DFT results

[OFR2] tetragonal YSi₃ [I4/mmm, #139], substitutional indium on the yttrium site (17-fold site), 1 out of 8 (remark: doubtful: it includes the strain energy of another functional's geometry): substitution energy = 3.08 eV
[DFT (PBEsol)] wurtz-stannite Ag₂CdGeS₄, substitutional mercury on the cadmium site, 1 out of 4: substitution energy = 0.88 eV
[SG4] VTa2NbC4 [R-3m], W substituting for Nb, 1 in 4: substitution energy = 1.49 eV
[r²SCAN+D4] rhombohedral BiGaO₃ [R3̄, #148], substitutional nitrogen on the oxygen site, 1 out of 24: substitution energy = 4.69 eV
[DFT (PBEsol)] L10 NiCu, substitutional silver on the nickel site, 1 out of 16: substitution energy = 0.45 eV
[hybrid DFT (HSE06)] α-iron(II) molybdate, substitutional cobalt on the iron site (site 1 of 2), 1 out of 4: substitution energy = 0.04 eV
[DFT (PBEsol)] tetragonal Co₂AgS₄ [I4₁/amd, #141], substitutional lead on the silver site, 1 out of 4: substitution energy = 0.28 eV
[DFT (r2SCAN)] Sc2AuAg3 [P4mm], In substituting for Au, 1 in 4 (remark: doubtful): substitution energy = 0.86 eV